Computed values

compound, system, functional, remark, "relative energy of substitutional F, referenced to the most stable F state there [eV]"
F diffusion along the coincidence interface of Rh(111) with bcc Ta(110), "6:5 interface supercell, azimuthal rotation 19.5°, misfit strain of -0.4% and -2.4% taken up by Ta", RPBE, the same calculation in r2SCAN missed its lab check; an idealized interface, 0.00